First-principles data

Calculations on a free-standing (001) slab of polar orthorhombic (Pca21) ZrO2 with 6 cation layers (polar c axis, OH⁻ groups added to the positive face and H⁺ ions to the negative face, 1 of each per 27 Å² surface cell) with one-shot HSE06 on r2SCAN+rVV10 orbitals and geometries (remark: not checked against measurements; rough, as the bare film leaves this phase) yield a reaction energy relative to the bare film per pair of charges added to the surfaces, with uptake of H2O (negative if favorable) of -0.334 eV.
Calculations on a free-standing (010) slab of polar orthorhombic (Pca21) HfO2 with 6 cation layers (polar direction c, surface excess of 1 O per 26 Å² on each side, as peroxo species) with HSE06 on r2SCAN+rVV10 geometries (remark: not checked against measurements; the bare film is only metastable) yield a ΔE_rxn for bare film + O2 → surface peroxide, per O added (negative if exothermic) of 0.224 eV and an ionization potential change ΔI compared with the bare slab (bulk valence band top to vacuum level, both faces averaged) of 0.00 eV.